DFT results

Compound, Symmetry, Case, Method, Work function [eV]
YMgAlB6, Pmma, (012) surface, r²SCAN, 3.61
Na2LiCl2(01-14), "P-3m1, trigonal", -, r2SCAN+rVV10, 2.62
LiGa2Al(212), "P4/mmm, tetragonal", -, r²SCAN, 4.00
OsAl2(001), "I4/mmm, tetragonal", -, r²SCAN, 3.06
YTcRu(001), "Cmcm, orthorhombic", -, r²SCAN, 2.64
ThCu5Sn(011), "Pnma, orthorhombic", -, r2SCAN+rVV10, 4.05
BaThFe6Ir2Sb24(10-11), "R-3, rhombohedral", spin-unpolarized, r²SCAN, 4.31
PdZnAs(110), "F-43m, cubic", -, r²SCAN, 4.90
Zr7N6F2(0001), "P-3m1, trigonal", -, r²SCAN, 3.44
TaCuSi(20-21), "P-62m, hexagonal", -, r²SCAN, 4.48
In8AsO8(111), "Fm-3m, cubic", -, PBEsol, 4.92
Nd2BiTe4, Imma, (001) surface, r2SCAN+rVV10, 3.71
NaCaIn4N4(112), "P2/m, monoclinic", -, r2SCAN+rVV10, 4.03
Ta5W4B2, Cmmm, (170) surface, r²SCAN, 4.56
TaMn(211), "Pm-3m, cubic", spin-unpolarized, r²SCAN, 3.83
Y3N2S, P-3m1, (01-14) surface, r²SCAN, 1.93
WMoTc2, Fm-3m, (110) surface, r²SCAN, 4.73
Y2ZrBeB5, P-6m2, (11-26) surface, r²SCAN, 3.39
PdHg, P63/mmc, (10-12) surface, r²SCAN, 4.65
Pt7Cu(110), "Fm-3m, cubic", -, r²SCAN, 5.26
Sc2CoNi(221), "Fm-3m, cubic", -, r2SCAN+rVV10, 3.50
ScB3, P6/mmm, (30-32) surface, r²SCAN, 2.62
Os4AlSi3(104), "P4/mmm, tetragonal", -, PBEsol, 5.14
Y2NiRh(211), "Fm-3m, cubic", spin-unpolarized, r²SCAN, 3.07